First-principles data

GGA-PBEsol predicts that the band of the O-H stretch of hydrogen-bonded OH bonded to Si (the higher in wavenumber of 2 such; one mode per cell) at the reacting site after the step Ge-O-H* + HfCl4 → Ge-O-HfCl3* + HCl (earlier: GeCl4 binds at O-H and loses Cl as HCl, then H2O replaces the grafted group's Cl with OH, releasing HCl (three times)) on (101) surface of α-cristobalite SiO2 with 4.9 Q³ silanols/nm² (cell area 1.6 nm²) (remark: the product may have lower forms) has a mean length of the stretching bonds of 0.994 Å.